At the DFT-r2SCAN level, V<sub>Sb</sub><sup>0</sup> (site 2 of 2) in triclinic In<sub>7</sub>PAs<sub>4</sub>Sb<sub>2</sub> (space group #1) (28-atom cell, from the pure elements) shows a formation energy of 2.49 eV.
At the DFT (LDA) level, V<sub>Te</sub><sup>0</sup> (site 2 of 2) in trigonal NbWSe<sub>3</sub>Te (space group #156) (48-atom cell, from the pure elements) (remark: doubtful: it includes the strain energy of another functional's geometry) shows a formation energy of 2.64 eV.
At the SevenNet-0 (machine-learned potential) level, Xe<sub>i</sub><sup>0</sup> in tetragonal scandium silver silicide (Sc<sub>2</sub>AgSi<sub>2</sub>) (space group #127) (30-atom cell, from the pure elements) shows a formation energy of 8.15 eV.
According to r²SCAN+SOC, V<sub>Se</sub><sup>0</sup> (next to 2 Hf and 1 Ta) in a sheet of hafnium zirconium tantalum selenide (HfZrTa<sub>2</sub>Se<sub>8</sub>) (36-atom cell, from the pure elements) (remark: doubtful: it includes the strain energy of another functional's geometry) has a formation energy of 2.67 eV.
According to rev-vdW-DF2, a neutral Ga-on-In antisite in InGa4BP6 (space group P3m1) (48-atom cell, from the pure elements) (remark: doubtful: it includes the strain energy of another functional's geometry) has a formation energy of -0.94 eV.
At the DFT-PBEsol level, a neutral Te vacancy (site 1 of 4) in Cd6SSeTe4 (space group P3m1) (36-atom cell, from the pure elements) shows a formation energy of 2.37 eV.
According to DFT-HSE06, V<sub>Mn</sub><sup>0</sup> in monoclinic silver manganese oxide (AgMnO<sub>2</sub>) (space group #12) (36-atom cell, from the pure elements) (remark: not the ground state; doubtful: it includes the strain energy of another functional's geometry) has a formation energy of 6.48 eV.
At the rev-vdW-DF2 level, a neutral Rh-on-Al antisite in Ca2Rh3Al (space group R-3m) (24-atom cell, from the pure elements) (remark: doubtful: it includes the strain energy of another functional's geometry) shows a formation energy of 1.37 eV.
At the DFT-r2SCAN level, the point defect Sn_Co× in SnZnCoO4 (space group Imma) (28-atom supercell, referenced to the pure elements) shows a formation energy of 1.79 eV.
At the DFT-r2SCAN level, H<sub>i</sub><sup>0</sup> in trigonal TlMnSbI<sub>6</sub> (space group #149) (27-atom cell, from the pure elements) shows a formation energy of 1.34 eV.
According to PET-OMAD-S (machine-learned potential), a neutral Ti vacancy (site 1 of 2) in Ti4AlSiC2 (space group P-6m2) (32-atom cell, from the pure elements) has a formation energy of 5.49 eV.
According to DFT (LDA), Sc<sub>Ga</sub><sup>0</sup> in rhombohedral Sc<sub>4</sub>AgZnGa<sub>2</sub> intermetallic (space group #166) (32-atom cell, from the pure elements) (remark: doubtful: it includes the strain energy of another functional's geometry) has a formation energy of 2.19 eV.